## freestanding HfO2 membrane with (100) faces and 8 cation layers, derived from the tetragonal P42/nmc polymorph, nitrogen incorporated at both surfaces, 1 × (2 N replacing 3 O) per side in each 37 Å² surface cell, axes of the 3.6 × 3.6 × 5.2 Å cell
LDA on r2SCAN+rVV10 geometries results
remark: not checked against measurements; it may have no barrier to the lower form; rough, as the bare film leaves this phase; only metastable
formation energy from the clean slab per 2 N substituted for 3 O (NH3 consumed, H2O released, negative if exothermic): 5.024 eV

## unsupported 8-cation-layer (001) slab cleaved from ferroelectric o-ZrO2 (Pca21), polarization along c, per 27 Å² cell: 2 H2O on each side, 1 H⁺ removed from the positive side and added to the negative side
r2SCAN on r2SCAN+rVV10 geometries results
remark: not checked against measurements; rough, as the bare film leaves this phase
cumulative H2O adsorption energy per cell on the initially bare film (negative if energetically favoured): -5.777 eV

## unsupported 8-cation-layer (001) slab cleaved from ferroelectric o-Hf0.5Zr0.5O2 (Pca21), polar direction c, Hf/Zr/Hf/Zr plane sequence, 1×2 slab cell, O²⁻ addition (positive face) and removal (negative face), 1 of each per 53 Å² cell
one-shot HSE06 on r2SCAN+rVV10 orbitals and geometries results
remark: not checked against measurements; rough, as the bare film leaves this phase
reaction energy per pair of charges placed on the surfaces, relative to the clean slab (negative if favourable): 2.421 eV